DFT results

We ran PET-MAD-S 1.6 (machine-learned potential) on beta-MoB (space group Cmcm) (+1.6% uniaxial strain along [010], other dimensions held) and found that its strain energy is 3.225 meV per atom and its uniaxial normal stress (compression negative) is 6.056 GPa.

When ordered Pb₂CdTe₀.₅S₀.₅Se₂ (space group C2, no. 5) (+1.6% biaxial strain in (100), no Poisson relaxation) is calculated with PBEsol, the strain energy is 4.516 meV per atom and the avg. in-plane stress (+ = tension) is 1.716 GPa.

We ran SevenNet-l3i5 (machine-learned potential) on In3Al3P2As4 (space group P3m1) (+0.75% biaxial strain in the (0001) plane) and found that its strain energy is 1.058 meV per atom and its avg. in-plane stress (+ = tension) is 0.880 GPa.

When Rh₃Zn (space group Imm2, no. 44) (+1.5% biaxial strain in (100), no Poisson relaxation) is calculated with PET-MAD-S 1.6 (machine-learned potential), the strain energy is 9.286 meV per atom and the avg. in-plane stress (+ = tension) is 7.007 GPa.

When Ti₂NbCu₆Al₃ (space group P4/mmm, no. 123) ((001) biaxial strain, ε = -1%) is calculated with r2SCAN (remark: doubtful), the strain energy is 1.755 meV per atom and the avg. in-plane stress (+ = tension) is -1.966 GPa.

When Ti₂Pd₃NiGe₃ (space group Amm2, no. 38) ((001) biaxial strain, ε = -2.25%) is calculated with PET-MAD-S 1.6 (machine-learned potential), the strain energy is 10.90 meV per atom and the avg. in-plane stress (+ = tension) is -5.061 GPa.

We ran PET-OMAD-S (machine-learned potential) on Si (silicon) (space group Ia3̄, no. 206) (uniaxially strained by +3% along [110]) and found that its strain energy is 4.875 meV per atom and its uniaxial normal stress (compression negative) is 2.989 GPa.

We ran PET-OMAD-S (machine-learned potential) on Zr₂Ti₂C₃ (space group C2/m, no. 12) (sheared by +4.5% between the [001] and [010] axes) and found that its strain energy is 11.39 meV per atom and its shear stress τ is 6.050 GPa.

When NiO (nickel(II) oxide) (space group Fm3̄m, no. 225) ((001) biaxial strain, ε = +1.6%) is calculated with rigid-ion Morse (force field) (remark: not the ground state), the strain energy is 5.210 meV per atom and the avg. in-plane stress (+ = tension) is 5.424 GPa.

We ran PET-MAD-S 1.6 (machine-learned potential) on W₄Mo₃ (space group R3̄m, no. 166) ((0001) biaxial strain, ε = -1.2%) and found that its strain energy is 5.529 meV per atom and its avg. in-plane stress (+ = tension) is -4.713 GPa.

We ran r2SCAN on WC-type zirconium monotelluride (uniaxially strained by +1.5% along [11̄00]) and found that its strain energy is 1.539 meV per atom and its uniaxial normal stress (compression negative) is 1.425 GPa.

When NaSrSb (space group P6₃/mmc, no. 194) (uniaxially strained by +1% along [11̄00]) is calculated with rSCAN, the strain energy is 0.074 meV per atom and the uniaxial normal stress (compression negative) is 0.086 GPa.

When NaHCl₂ (space group Pnnm, no. 58) (uniaxially strained by +4.5% along [010]) is calculated with vdW-DF-cx, the strain energy is 2.557 meV per atom and the uniaxial normal stress (compression negative) is 0.886 GPa.

We ran r2SCAN on Zn₃Ga₂Se₆ (space group R3, no. 146) (+2% biaxial strain in (101̄0), no Poisson relaxation) and found that its strain energy is 6.209 meV per atom and its avg. in-plane stress (+ = tension) is 2.122 GPa.

When ordered MgSn₀.₅Si₀.₅N₂ (space group I4̄, no. 82) ((001) biaxial strain, ε = -3%) is calculated with r2SCAN, the strain energy is 12.37 meV per atom and the avg. in-plane stress (+ = tension) is -5.687 GPa.

When antiperovskite Sr₃SnO (space group Pm3̄m, no. 221) ((001) biaxial strain, ε = -1%) is calculated with PBEsol, the strain energy is 1.743 meV per atom and the avg. in-plane stress (+ = tension) is -1.097 GPa.